Calculated properties

Formula, Space group, System, measured, Functional, Result
WNb2, No. 164, on the lattice of WMo2, -, DFT-PBEsol, "resistivity times mean free path, ρλ (in the basal plane) 5.556 10⁻¹⁶ Ω m²; resistivity times mean free path, ρλ (along c) 5.478 10⁻¹⁶ Ω m²"
Sc2AlN3, No. 164, +2% biaxial strain in the (10-10) plane, -, GLLB-SC, calculated band gap 1.86 eV
O3-NaScO2, No. 166, -1% biaxial strain in the (0001) plane, -, DFT-PBEsol, lowest optical phonon at the zone centre (negative if imaginary) 170.4 cm⁻¹; mean lattice thermal conductivity at 300 K 13.31 W/(m K); lattice thermal conductivity across the c axis at 300 K 16.61 W/(m K); mean lattice thermal conductivity at 300 K with a single isotope of each element 13.31 W/(m K)
Ta3W3Al2, No. 155, -, -, WC, density of states within about 0.2 eV of the Fermi level 0.839 states/eV per atom
NiAg3, No. 187, -, -, DFT-PBEsol, elastic constant C13 84.73 GPa; elastic constant C33 221.3 GPa; elastic constant C44 32.09 GPa; Drude plasma energy (mean over directions) 5.975 eV; Drude plasma energy (in the basal plane) 6.241 eV; Drude plasma energy (along c) 5.404 eV
SrCu2P2, No. 139, -, -, DFT-PBEsol, density of states within about 0.2 eV of the Fermi level 0.304 states/eV per atom
TaRuNiAl, No. 99, -, -, DFT (r2SCAN), elastic Debye temperature 333.6 K
In2GaAlAs4, P-42m, -, -, B3LYP, calculated smallest direct gap 1.417 eV
NiAgRh2, No. 139, on the lattice of NiAgCu2, -, DFT-PBEsol, density of states within about 0.2 eV of the Fermi level 1.478 states/eV per atom; mean Fermi velocity 2.928 10⁵ m/s; largest spin moment on one atom 0.000 μB; Drude plasma energy (mean over directions) 5.987 eV; Drude plasma energy (in the basal plane) 6.269 eV; Drude plasma energy (along c) 5.377 eV
NaN3, No. 166, -, -, PET-MAD-S 1.6 (machine-learned potential), elastic constant C11 36.05 GPa; elastic constant C12 12.37 GPa; elastic constant C13 21.33 GPa; elastic constant C33 102.1 GPa; elastic constant C44 0.15 GPa
tetragonal MoB, -, -, "MoB (phase not stated): Debye temperature 553 K (calorimetric, low-temperature specific heat)", DFT-PBEsol, elastic constant C33 587.5 GPa; elastic constant C44 227.2 GPa; Poisson's ratio (Hill average) 0.229; longitudinal speed of sound in a polycrystal 8.431 km/s; transverse speed of sound in a polycrystal 4.998 km/s; elastic Debye temperature 760.5 K
zinc-blende BeS, -, -, "density 2.36 g/cm³ (cubic, 298 K), a = 4.85 Å (zincblende, 298 K)", DFT-PBEsol, density 2.411 g/cm³; mean distance to the nearest neighbour 2.094 Å; lattice constant a 4.837 Å; mean distance from the S site to its 4 nearest neighbours 2.094 Å